Calculated properties

With r2SCAN, we obtain for HfO2 (polar orthorhombic Pca2₁) doped with Y on 6.25% of the cation sublattice and charge-balanced by vacancies on 1.56% of O sites (zero stress, single Hf30Y2O63 SQS cell, homogeneous polarization switching with polar and spacer layers interchanged) (remark: not checked against measurements) an energy of the reversed state relative to the start, with the dopants left in place of 16.1 meV per formula unit and a spontaneous polarization (half the charge switched along c) of 47.0 μC/cm². Calculations on HfO2 (polar orthorhombic Pca2₁) doped with Al on 6.25% of the cation sublattice and charge-balanced by vacancies on 1.56% of O sites ((111) epitaxial film, biaxial strain of 0%, alloy modelled by one Hf30Al2O63 SQS, spatially uniform switching where the spacer layers turn polar and the polar layers turn into spacers) with PBEsol (remark: not checked against measurements) yield an energy of the reversed state relative to the start, with the dopants left in place of 23.2 meV per formula unit and a spontaneous polarization (half the charge switched along c) of 44.0 μC/cm². Calculations on HfO2 in the polar orthorhombic Pca2_1 structure with Sc replacing 6.25% of the cations and O vacancies on 1.56% (compensating) and 1.56% (uncompensated) of the O sites (zero stress, single Hf30Sc2O62 SQS, homogeneous polarization switching via the tetragonal phase) with r2SCAN (remark: not checked against measurements) yield an energy of the reversed state relative to the start, with the dopants left in place of 14.7 meV per formula unit and a spontaneous polarization (half the charge switched along c) of 48.7 μC/cm². With r2SCAN, we obtain for polar orthorhombic (Pca21) HfO2 with Y on 6.25% of the cation sites and compensating vacancies on 1.56% of the O sites, with the dopants filling adjacent cation planes in turn, normal to the polar phase's b axis (Hf30Y2O63 simulation cell under stress-free conditions, homogeneous 180° switching with the roles of the ferroelectric and spacer layers reversed) (remark: not checked against measurements) an energy of the reversed state relative to the start, with the dopants left in place of 8.0 meV per formula unit and a spontaneous polarization (half the charge switched along c) of 47.8 μC/cm². With r2SCAN+rVV10, we obtain for Hf0.5Zr0.5O2 (polar orthorhombic Pca2₁) doped with Y on 6.25% of the cation sublattice and charge-balanced by vacancies on 1.56% of O sites (film orientation (111), biaxial strain -1%, one Hf15Zr15Y2O63 SQS, switching path: uniform, via tetragonal) (remark: not checked against measurements) an energy of the reversed state relative to the start, with the dopants left in place of 18.7 meV per formula unit, a spontaneous polarization (half the charge switched along c) of 50.5 μC/cm² and a spontaneous polarization (normal to the film) of 29.7 μC/cm². Calculations on polar orthorhombic HfO2 with Si substituting for 6.25% of the cations ((111) epitaxial film, biaxial strain of +2%, alloy modelled by one Hf30Si2O64 SQS, spatially uniform switching where the spacer layers turn polar and the polar layers turn into spacers) with r2SCAN+rVV10 (remark: not checked against measurements; the polar phase is strongly distorted) yield an energy of the reversed state relative to the start, with the dopants left in place of -4.8 meV per formula unit, a spontaneous polarization (half the charge switched along c) of 29.8 μC/cm² and a spontaneous polarization (normal to the film) of 17.1 μC/cm². With r2SCAN+rVV10, we obtain for polar orthorhombic (Pca21) HfO2 with Y on 3.12% of the cation sites, Sc on 3.12% of the cation sites and compensating vacancies on 1.56% of the O sites (stress-free, one quasi-random Hf30YScO63 cell, uniform polarization reversal with the polar and spacer layers swapping roles) (remark: not checked against measurements) an energy of the reversed state relative to the start, with the dopants left in place of 16.4 meV per formula unit and a spontaneous polarization (half the charge switched along c) of 50.5 μC/cm². With LDA, we obtain for Pca21-phase Hf0.5Zr0.5O2 with germanium on 3.12% of its cation sites and charge-uncompensated vacancies on 1.56% of its O sites (zero stress, single Zr16Hf15GeO63 SQS cell, homogeneous polarization switching with polar and spacer layers interchanged) (remark: not checked against measurements) an energy of the reversed state relative to the start, with the dopants left in place of 18.7 meV per formula unit and a spontaneous polarization (half the charge switched along c) of 52.2 μC/cm². Calculations on ZrO2 in the polar orthorhombic Pca2_1 structure with Gd replacing 6.25% and Ge replacing 3.12% of the cations, charge-balanced by vacancies on 1.56% of the O sites (zero stress, single Zr29Gd2GeO63 SQS, homogeneous polarization switching via the tetragonal phase) with r2SCAN+rVV10 (remark: not checked against measurements) yield an energy of the reversed state relative to the start, with the dopants left in place of 24.6 meV per formula unit and a spontaneous polarization (half the charge switched along c) of 43.3 μC/cm². With r2SCAN+rVV10, we obtain for polar orthorhombic (Pca21) Hf0.5Zr0.5O2 with Al on 6.25% of the cation sites and compensating vacancies on 1.56% of the O sites ((111) film at +2% biaxial strain, one quasi-random Hf15Zr15Al2O63 cell, uniform polarization reversal with the polar and spacer layers swapping roles) (remark: not checked against measurements) an energy of the reversed state relative to the start, with the dopants left in place of 27.4 meV per formula unit, a spontaneous polarization (half the charge switched along c) of 34.7 μC/cm² and a spontaneous polarization (normal to the film) of 19.7 μC/cm². With PBEsol, we obtain for Sc,Nb-codoped polar orthorhombic Hf0.5Zr0.5O2 (Pca2₁) with 12.5% Sc and 12.5% Nb on the cation sites (zero stress, single Hf12Zr12Sc4Nb4O64 SQS cell, homogeneous polarization switching with polar and spacer layers interchanged) (remark: not checked against measurements) an energy of the reversed state relative to the start, with the dopants left in place of 2.0 meV per formula unit and a spontaneous polarization (half the charge switched along c) of 55.3 μC/cm². Calculations on polar orthorhombic (Pca21) HfO2 with Nd on 6.25% of the cation sites and compensating vacancies on 1.56% of the O sites (stress-free, one quasi-random Hf30Nd2O63 cell, uniform polarization reversal with the polar and spacer layers swapping roles) with PBEsol (remark: not checked against measurements) yield an energy of the reversed state relative to the start, with the dopants left in place of 22.7 meV per formula unit and a spontaneous polarization (half the charge switched along c) of 48.1 μC/cm².